DFT results

Within DFT (LDA), a (100) slab of Ba2CdSb2 in Cmc21 (4.9 Å thick film) is found to have an E_vac − E_CBM of 1.80 eV. Within DFT (LDA), a (0001) slab of CaO in P63/mmc (9.5 Å thick film) is found to have an E_vac − E_CBM of 1.69 eV. Experimentally, CaO (Fm-3m) has an electron affinity of 0.8 eV (approximate). Within DFT (r2SCAN), the (001) surface of AlP in P42/mnm (3.9 Å film) is found to have an E_vac − E_CBM of 3.48 eV. A (11-20) slab of SnSi3C2Ge2 in P3m1 (7.2 Å thick film) was studied in DFT (r2SCAN), where its E_vac − E_CBM equals 4.48 eV.